## Sn substituting for Ti at the (011) twin boundary in C54 TiSi2, one solute atom per 1.13 nm², with a the shortest axis and c the longest
RPBE results
remark: not checked against measurements
ΔE_seg for the lowest-energy segregation site, bulk TiSi2 substitutional reference (negative = attractive): -0.90 eV